DFT results

Ti4MoCu3 [P4/mmm]; MACE-MPA-0 (machine-learned potential); bulk elastic modulus 127 GPa
Cd3S2Se [P6_3mc], under 2 GPa pressure; DFT-PBEsol; median optical transition energy E_med 5.170 eV
TaB12 [Fm-3m]; DFT (r2SCAN); density of states N(E) averaged over approximately E_F ± 0.4 eV 0.120 states/eV per atom; G_Hill 183.4 GPa; Young's modulus (Voigt–Reuss–Hill average) 441.9 GPa; C11 397.3 GPa; C12 175.1 GPa; C44 256.7 GPa
Ba6NiCu [P-31c]; DFT (r2SCAN); bulk elastic modulus 12 GPa